Calculated properties

HSE06//r²SCAN+rVV10 predicts that the removal of one surface atom as NH3(g) on initially clean β-Si3N4(10-10) surface after adsorption of 4.5 HBr molecules per nm² (simulation cell with a 1.32 nm² cross-section parallel to the surface) (remark: not checked against measurements; a rebuilt layer, which a real surface needn't reach; an upper bound) has a removal energy at the easiest site found, with any ligands taken from the surface of 6.74 eV.

LAK with a full core hole on r²SCAN geometries gives the O atom (of those within 4 Å) whose 1s level changes most at an O vacancy (charge +2) in a-Ga-Zn-O (cation ratio Ga:Zn = 5:1) (remark: such values missed their lab check; a learned potential made the glass; some sites include a lasting rearrangement of the glass) an E_onset(defect) − E_onset(defect-free) for the O K edge of the same atom, averaged over the 6 sites bound to 2 Ga and 1 Zn of -0.14 eV, a ΔE_onset(O K-edge), defect minus pristine at the same atom, mean of 20 sites bonded to 3 Ga of 0.15 eV, an E_onset(defect) − E_onset(defect-free) for the O K edge of the same atom, averaged over the 5 sites bound to 3 Ga and 1 Zn of 0.02 eV, an O K-edge absorption centroid shift relative to the same atom without the defect, averaged over 35 sites of -0.13 eV, an O K-edge absorption centroid shift relative to the same atom without the defect, minimum over 35 sites of -0.80 eV and a shift in the centre of gravity of the O K-edge absorption with respect to the same atom in the absence of the defect, maximum across 35 sites of 0.68 eV.

r²SCAN on HSE06 geometries predicts that Ti on Hf's site next to interstitial O in HfO2 (space group Pca21) (charge -1, spin 1/2, about C1 symmetry, nucleus: O with 1 Ti at 1.92 Å, 1 O at 2.02 Å and 2 Hf at 2.08 to 2.39 Å, part of the defect, 2.02 Å from the atom with the most spin) (remark: this charge is never the stable one; the electron may be partly the host's own) has a ¹⁷O nuclear quadrupole coupling e²Qq/h of -5.34 MHz and a Voronoi spin population of the atom of 0.375 electrons.

binary-encounter-Bethe (BEB) theory on G0W0 levels//ωB97X-D3(BJ) gives gaseous AlH3(AsH3) (name: (arsine)trihydridoaluminium) (remark: not checked against measurements) a rate coefficient for ionization by electron impact (Maxwell–Boltzmann distribution, k_BT_e = 2 eV) of 3.3e-16 m³/s, a rate coefficient for ionization by electron impact (Maxwell–Boltzmann distribution, k_BT_e = 3 eV) of 2.8e-15 m³/s, a rate coefficient for ionization by electron impact (Maxwell–Boltzmann distribution, k_BT_e = 5 eV) of 1.8e-14 m³/s and a rate coefficient for ionization by electron impact (Maxwell–Boltzmann distribution, k_BT_e = 10 eV) of 8.4e-14 m³/s.